Crystal  Case  Method  Remark  Result
added Co atom in a-Al$_3$O$_3$N  charge state +2, averaged over the lowest-energy site in each cell  r2SCAN  a learned potential made the glass  Bader charge on the Co atom 1.11 e; total spin moment of the cell 3 Bohr magnetons
gaseous CBr3I  name: tribromoiodomethane  binary-encounter-Bethe (BEB) theory on G0W0 levels//ωB97X-D3(BJ)  not checked against measurements  electron energy at the ionization cross section maximum 60 eV
(101) surface of α-cristobalite SiO$_2$ with a single-silanol density of 4.9 nm⁻²  Ni atom (in H3N2Ni; bonded to 2 N, and to 2 O of the surface) of the adsorbed product of the step O-Ni(acac)* + N2H4 → O-Ni(NHNH2)* + Hacac (earlier: Ni(acac)2 binds at O-H and loses acac as Hacac), adsorbate coverage of 0.61 per nm²  r2SCAN ΔSCF on r2SCAN+rVV10 geometries  its lab check passed, but had no case like this; its calibration, in a metal, may not carry over; the product may have lower forms; less sure, as electrons probably drifted into a level that the hole pulls down; functionals disagree widely; less sure for a transition metal in a compound  E$_B$(Ni 2p3/2) (adsorbate-free surface E$_{vac}$ = 0, calibrated to one experimental line) 860.16 eV
ZnO, layered hexagonal, buckling suppressed by constraint, cation-site dopants Li (4.17%) and Y (4.17%)  relaxed lattice parameters and positions (zero stress), one Zn$_{44}$Li$_2$Y$_2$O$_{48}$ SQS, no configurational averaging  r2SCAN+rVV10  -  average effective coordination number of Zn 4.3; mean bond length around Zn 2.022 Å; average effective coordination number of Li 4.1; mean bond length around Li 2.045 Å; average effective coordination number of Y 4.8; mean bond length around Y 2.169 Å
the gas-phase abstraction Ru(EtCp)2 + F → Ru(cyclo[C(CH2CH2)CHCHCHCH])(EtCp) + HF  -  ωB97X-D3(BJ)  -  q$_{Hirshfeld}$(Ru) in product 1 0.29 e; distance between the newly bonded F and H atoms in the second product 0.93 Å; Mayer bond order of the new F-H bond in the second product 0.97; Hirshfeld charge on F in the second product -0.22 e
diffusion of Te along the Σ11 (113)[1$\bar{1}$0] symmetric tilt GB in fcc Rh  -  RPBE  the same calculation in r2SCAN missed its lab check  Q = E$_f$ + E$_m$ along [1$\bar{1}$0] (E$_f$ = 0 if no defect must form) 2.02 eV; Q = E$_f$ + E$_m$ along [33$\bar{2}$] (E$_f$ = 0 if no defect must form) 2.81 eV; minimum activation energy over directions, referenced to bulk diffusion -0.89 eV; Q$_{gb}$ − Q$_v$ + E$_{seg}$ (minimum over directions, E$_{seg}$ < 0 for segregation) -1.33 eV
intermediate of the gas-phase ligand exchange W((CH3)3CN)2(N(CH3)2)2 + AlH3 → WH((CH3)3CN)2(N(CH3)2) + AlH2(N(CH3)2)  total spin 0, having both the existing and the new bonds  ωB97X-D3(BJ)  -  r_Al–N (bond formed during the reaction) 1.93 Å; Mayer bond order (MBO) of the Al–N bond created during the reaction 0.66
unmodified ruthenium (0001)  ordered monolayer of C6H6O (R-OH → RO* + ½ H2, R = phenyl), grafting density 4.54 molecules/nm², 2 per simulation cell  optB88-vdW on rev-vdW-DF2 geometries  not checked against measurements; noisy by about 0.05 eV  work function of the bare surface 5.32 eV